{"formula": "otherwise H-terminated Si(110)", "case": "reaction In(CH3)3(g) → In(CH3)2* + CH3* (dissociative adsorption) at two bonded surface atoms (bare Si and bare Si), 1.25 nm² cell", "xc": "r²SCAN+rVV10", "zero-point correction to the adsorption energy before reaction [eV]": -0.01, "zero-point correction to the reaction energy (from the separated reactants to the product) [eV]": 0.07}
{"formula": "hydroxylated α-cristobalite SiO₂(101) with 4.9 single silanols per nm²", "case": "reaction Y-O-H* + HfCl4 → Y-O-HfCl3* + HCl (next cycle's ligand exchange; following O-H* + YCp3 → O-Y(C5H5)2* + CpH and then O-Y(C5H5)2* + H2O → O-Y(C5H5)(OH)* + CpH and then O-Y(C5H5)(OH)* + H2O → O-Y(OH)2* + CpH; the grafted Y is bonded to three O and one OH of the surface), 1.63 nm² cell", "xc": "r²SCAN+rVV10", "remark": "a surface group had already gained or lost an atom, unlike in the equation; the starting fragment isn't quite the equation's", "zero-point correction to the adsorption energy before reaction [eV]": 0.06, "zero-point correction to the reaction energy (from the separated reactants to the separated products) [eV]": -0.08}